{"formula": "mercury cadmium telluride Hg₂CdTe₃", "sg": "P3̄m1", "xc": "r2SCAN", "density [g/cm³]": 8.782, "mean distance to the nearest neighbour [Å]": 3.030, "lattice constant a [Å]": 4.309, "lattice constant c [Å]": 10.54, "mean distance from the Cd site to its 6 nearest neighbours [Å]": 3.025}
{"formula": "C₂₈H₁₀F₈Te₄", "sg": "P2₁/c", "xc": "HSE06+D3", "density [g/cm³]": 2.606, "mean distance to the nearest neighbour [Å]": 1.304, "lattice constant a [Å]": 6.439, "lattice constant b [Å]": 5.294, "lattice constant c [Å]": 37.84, "β of the conventional cell [°]": 94.67}